Calculated properties

crystal; symmetry; case; method; remark; result
orthorhombic Zr3CoGe2; Pnma, #62; (001) surface, slab thickness = 10.4 Å; hybrid DFT (HSE06); doubtful: it includes the strain energy of another functional's geometry; surface energy 1.88 J/m2
FeIn2Se4; I-42m; (101) surface, 15.4 Å film; r2SCAN+rVV10; -; electron affinity 5.10 eV
Sc6IrSb2; P31m; neutral Sb vacancy, 27-atom cell, from the pure elements; DFT (PBEsol); -; formation energy 3.71 eV
rhombohedral La6ZrO12; R-3, #148; neutral interstitial Cu (Cu_i), 38-atom supercell; DFT (r2SCAN); -; largest shift of a host atom 0.831 Å
rhombohedral CrS2; R3m, #160; nanosheet, 2 ML; HSE06+D3; -; calculated smallest direct gap 1.425 eV
cubic TiMnFeAl; F-43m, #216; (110) surface, slab thickness = 4.1 Å; DFT (r2SCAN); doubtful; work function 4.18 eV
HfZr2TaSe8; P2/m; neutral Zr vacancy (site 2 of 2), 24-atom cell; r2SCAN+rVV10; doubtful: the cell, or its vacuum, may be too small for this result; density of states within about 0.4 eV of the Fermi level 0.338 states/eV per atom
monoclinic Ta5Nb3C4; Cm, #8; -; vdW-DF3-opt2; -; density of states within about 0.4 eV of the Fermi level 0.369 states/eV per atom
orthorhombic NaTl3Br4; Cmmm, #65; substitutional Te on the Br site (Te_Br) (next to 2 Na and 4 Tl), 12.5% Te doping; DFT (r2SCAN); -; "lattice constant a 9.418 Å; lattice constant b 12.73 Å; lattice constant c 4.577 Å; mean distance from the doped site to its 6 nearest neighbours 3.250 Å; change in volume per atom -1.424 %"
triclinic Pt2Au13; P-1, #2; neutral missing Au atom (v_Au) (site 4 of 7), 30-atom supercell; DFT (PBEsol); -; density of states within about 0.4 eV of the Fermi level 0.330 states/eV per atom
rhombohedral HfZrCS; R3m, #160; neutral missing Hf atom (v_Hf), 28-atom supercell; r2SCAN+SOC; -; density of states within about 0.4 eV of the Fermi level 0.321 states/eV per atom
tetragonal CaHfV2O8; I-4m2, #119; neutral missing O atom (Va_O) (site 1 of 2), 36-atom supercell; DFT (r2SCAN); -; largest shift of a host atom 0.284 Å